Computed values

compound & symmetry & case & functional & surface energy σ [J m⁻²] \\
\hline
RuP3 & P-1 & (001) surface, ending in P over Ru & r2SCAN & 1.85 \\
BiVO4 & Pbcn & (011) surface, ending in BiO (out of BiVO2) over O, VO (out of BiVO2) and O & r2SCAN & 0.57 \\
tetragonal U(P$_2$S$_6$)$_2$ (101) & I4$_1$/a, no. 88 & terminated by 2 S over S and P & r2SCAN+rVV10 & 0.35 \\
orthorhombic Ca-Pd-Pt-Sn compound Ca$_2$PdPtSn$_4$ (010) & Amm2, no. 38 & terminated by Ca$_2$PdPtSn$_4$ over Ca$_2$PdPtSn$_4$ & r2SCAN & 0.87 \\
orthorhombic BaZn$_2$Sb$_2$ (barium zinc antimonide) & Pnma, no. 62 & (101)-oriented surface, terminated by Zn (out of BaZn) over Ba (out of BaZn) and Sb & r2SCAN+rVV10 & 0.65 \\
CsCl-type ScIr (110) & - & terminated by ScIr over ScIr & r2SCAN & 2.09 \\
orthorhombic WP (101) & - & terminated by P over P and W & r2SCAN & 1.53 \\
monoclinic SnGe$_2$O$_6$ (11$\bar{1}$) & C2/c, no. 15 & terminated by O over Ge & r2SCAN & 0.91 \\
S-MgCuAl$_2$ (100) & - & terminated by MgCuAl$_2$ over MgCuAl$_2$ & r2SCAN & 1.34 \\
hexagonal AlB$_2$ (aluminum boride) & P6/mmm, no. 191 & (10$\bar{1}$1)-oriented surface, terminated by B over Al & r2SCAN & 1.53 \\
wolframite-type MgMoO$_4$ (001) & P2/c, no. 13 & terminated by O over O & r2SCAN & 0.97 \\
tetragonal Ce$_3$Ga$_4$Cl (cerium gallium chloride) & I4/mcm, no. 140 & (101)-oriented surface, terminated by half a plane of Cl over Ga & r2SCAN & 1.08 \\